Computed values

| Compound | Symmetry | Theory | Elastic constant C33 [GPa] | Elastic constant C44 [GPa] | Poisson's ratio (Hill average) | Longitudinal speed of sound in a polycrystal [km/s] | Transverse speed of sound in a polycrystal [km/s] | Elastic Debye temperature [K] |
|---|---|---|---|---|---|---|---|---|
| ZnPt2Mg3Si2 | #156 | DFT (PBEsol) | 185.1 | 47.91 | 0.280 | 5.076 | 2.805 | 367.8 |